DFT results

V_Zr^{0} in ZrNi3Ge2 (zirconium nickel germanide) (space group P6_3/mmc) (36-atom host supercell) was studied in r2SCAN+rVV10, where its DOS within ~0.4 eV of E_F equals 0.583 states/eV per atom.
Within SOGGA, V_O^{0} in AcMnOTe2 (space group C2/m) (30-atom host supercell) (remark: not the ground state) is found to have a DOS within ~0.4 eV of E_F of 0.382 states/eV per atom, a spin polarisation near the Fermi level of 10.09 %, a total spin magnetic moment of the cell of 24.66 μ_B and a largest atomic spin magnetic moment of 4.064 μ_B.